r²SCAN+rVV10 run on Ca1 Cd1 Ga1 (space group C2/m, #12) finished: crystal elongation from the Wulff construction = 1.14, flatness of the equilibrium crystal shape = 1.1, dominant facet family's share of the equilibrium crystal shape (ECS) area = 24 %, ⟨γ⟩_Wulff = 0.974 J m⁻², formation energy ΔE_f for a 5 nm crystallite = -0.301 eV per atom, equilibrium morphology sphericity = 0.94
HSE06 run on Ba1 Ca1 I4 (space group P2/c, #13) finished: calculated E_g^dir = 4.79 eV
r²SCAN, against HSE06's band edges run on 4H-carborundum (space group P6_3mc, #186), Fe incorporated on the Si sublattice (FeSi) finished: E_C − E_D = 2.23 eV, depth of the deepest energy level introduced by iron = 1.43 eV, acceptor level above the VBM = 1.43 eV
r²SCAN, against HSE06's band edges run on Hf1 O8 Ti3 (space group P2/c, #13), Ni incorporated on the Ti sublattice (NiTi) finished: E_C − E_D = 3.47 eV, acceptor level above the VBM = 1.68 eV, depth of the deepest CTL from the closest band edge = 1.90 eV
the study of doping limits (r²SCAN+rVV10, against HSE06's band edges) run on Ge1 S1 Se1 (space group P2_1/c, #14) finished: p-type doping limit above the VBM = 0.02 eV, n-type doping limit (E_CBM − E_F) = -0.03 eV, minimum of the electron and hole doping limits = -0.03 eV
DD-RSH-CAM with spin-orbit coupling run on Cd3 Pb1 Te12 Zn8 (space group P1, #1) finished: calculated band gap E_g = 1.6 eV
r²SCAN+rVV10 run on wolframite-type ScTaO4 (space group P2/c) finished: DOS effective mass of electrons m_de = 4.71 mₑ, density of states effective mass of holes m_dh = 7.31 mₑ, closest approach in energy of the next band to the lowest conduction band in the vicinity of the CBM = 0.00 eV, m*_e along the lightest axis = 2.09 mₑ, heaviest principal electron mass = 2.53 mₑ, splitting between the spin-up and spin-down conduction band minima = 0.00 eV
r²SCAN run on In1 Sc2(10-12) surface (space group P6_3/mmc, #194) finished: work function Φ = 3.7 eV